First-principles data

## fcc Cu(110) with a single Si adatom per supercell, in-plane cell area 108 Å²
r2SCAN results
mean Cu-Si bond length between added atoms and the substrate: 2.36 Å